Calculated properties

Within r2SCAN with spin-orbit coupling, by independent particles and with the shift to HSE06's gap, triclinic LiCu4B10C10N10I5 (P1) (gap: HSE06, wavelength: 589, thickness: 500) (remark: rough) is found to have an absorption coefficient α at λ = 589 nm (SOC included) of 6.38 per μm.

monoclinic Ag3PSe4 (C2) was studied in HSE06, where its theoretical E_g^dir equals 1.78 eV.

orthorhombic In2Ga3O6N (Imm2) was studied in r2SCAN, where its V/N equals 12.8 Å³ per atom.

orthorhombic Ti2MnNi3Sb3 (Imm2) was studied in r2SCAN, where its V/N equals 17.2 Å³ per atom.

tetragonal NiCu2ZnGa (I4mm) was studied in r2SCAN, where its theoretical bandgap energy equals 0.00 eV.

Within Boltzmann equation in r2SCAN, CaTi(BO3)2 (R-3) (temperature: 300) is found to have a lattice thermal conductivity (κ_xx + κ_yy + κ_zz)/3 at room temperature in r2SCAN of 8.9 W m-1 K-1, a lattice contribution to the thermal conductivity along the least conducting axis at room temperature, calculated by solving the BTE with the r²SCAN functional of 6.37 W m-1 K-1, a ratio of κ_L in the most conductive direction to that in the least conductive at room temperature (Boltzmann transport, r²SCAN) of 1.60, a ⟨Γ/ω⟩ (phonon BTE, r2SCAN, 300 K) of 1.52 % and an off-diagonal fraction κ_OD/κ_L at room temperature (BTE, r2SCAN) of 4.32 %.

cubic V3Co2SiO (Fd-3m) was studied in r2SCAN, harmonic, where its lowest zone-center optical phonon frequency from r2SCAN (imaginary modes shown as negative) equals 154 cm-1, its highest q = 0 phonon frequency from the analytic part of the r2SCAN dynamical matrix equals 524 cm-1, its min. cell-doubling phonon freq. (r2SCAN, imaginary as negative) equals 111 cm-1, its r2SCAN most negative phonon frequency (0 if no imaginary modes) equals 0 cm-1, its highest lattice vibrational frequency from the r2SCAN meta-GGA equals 524 cm-1 and its first moment of the normalized r2SCAN phonon density of states equals 292 cm-1.

Within r2SCAN, tetragonal Sc2GeSiO2 (P-4m2) (spin-orbit: if heavy) is found to have a phonon-limited resistivity at room temperature along the most conductive direction (r2SCAN, with any spin-orbit correction) of 8.80 μΩ-cm, a resistivity along the most resistive direction divided by that along the least resistive (r²SCAN, any spin-orbit correction included) of 68.86, a Ziman resistivity ρ_e-ph at T = 77 K of 1.57 μΩ-cm, a phonon-limited TCR at room temperature (r2SCAN, including any SOC correction) of 0.382 % per K, a r2SCAN Drude scattering time τ of electrons at room temperature, including any SOC correction of 9.5 fs and an ω_p (r2SCAN + SOC correction, if any) of 6.26 eV.

Within Boltzmann equation in r2SCAN+U, HfVO3 (Cmcm) is found to have a relative contribution of phonon coherences to the lattice thermal conductivity at room temperature (BTE, r2SCAN+U) of 1.00 % and a mean relative phonon linewidth at room temperature (BTE, r2SCAN+U) of 1.10 %.

Within r2SCAN, tetragonal MgCoIn (P42/mmc) is found to have a shear elastic modulus of 50 GPa and a Young's modulus E of 123 GPa.

Within r2SCAN's bands fitted to HSE06's (with spin-orbit coupling), orthorhombic YZr2Ni3InBi2 (Imm2) (temperature: 900, bands: hse06, carriers: electrons, doping: 19) is found to have an E_g used (HSE06+SOC) of 0.35 eV.

Y3Zn2Al2Ge4As (R3m) (gap: HSE06) was studied in r2SCAN, with independent particles, where its thickness needed to block 193 nm light to OD 3 equals 47 nm, its real part of the film's complex refractive index at 193 nm equals 1.04 and its film extinction coefficient at 193 nm equals 2.38.

Within r2SCAN+rVV10, the (010) face of orthorhombic (ClF4)(BF4) (Amm2) is found to have a surface formation energy of 0.12 J m-2.

Within HSE06, triclinic SbAs9Cl26 (P1) is found to have a theoretical E_g^dir of 2.22 eV.

orthorhombic dimolybdenum carbide was studied in LDA, where its magnetic moment per atom equals 0.00 μB per atom.

Within r2SCAN, the (001) surface of Be2PO3N (P21/m) is found to have a surface formation energy of 0.30 J m-2.

Cs2MnZrTa2O6F6 (C2/m) was studied in r2SCAN+U+rVV10, where its theoretical bandgap energy equals 3.61 eV.

orthorhombic PaO2Br (Cmcm) was studied in r2SCAN, where its calculated density equals 6.43 g/cm³, its energy relative to competing phases equals -57 meV atom⁻¹ and its E_coh equals 6.61 eV per atom.

trigonal AsTe2 (P-3m1) was studied in r2SCAN+rVV10, where its V/N equals 29.0 Å³ per atom.

Within HSE06, Na6AlAs3 (P63/m) is found to have a theoretical bandgap energy of 1.15 eV.

Within PBEsol, LiSr3CeMgCd4As7 (R3m) is found to have a shear elastic modulus of 32 GPa and a Young's modulus E of 80 GPa.

Within Boltzmann equation in the hybrid HSE06+D3, trigonal B2OS2 (P-3m1) (temperature: 300) is found to have a direction-averaged lattice thermal conductivity κ_lat at room temperature from the HSE06 phonon BTE of 50.87 W m-1 K-1, a lowest principal lattice thermal conductivity (LTC) at room temperature from an HSE06 phonon BTE calculation of 6.95 W m-1 K-1, a max/min LTC anisotropy at room temperature (DFT-HSE06 + BTE) of 10.48, a phonon ⟨Γ/ω⟩ at room temperature (HSE06, BTE) of 1.00 % and a HSE06 BTE fraction of phonon thermal conductivity arising from intermode tunneling at room temperature of 0.00 %.

Within r2SCAN, static, by perturbation theory, LiGaGeSe4 (I-4) is found to have a largest zero-frequency second-harmonic coefficient d for co-polarized fields of 50.57 pm/V and a powder-averaged static SHG coefficient of 37.02 pm/V.

Within r2SCANh, trigonal La4MgW8O27 (P-3c1) is found to have a magnetic moment per atom of 0.00 μB per atom.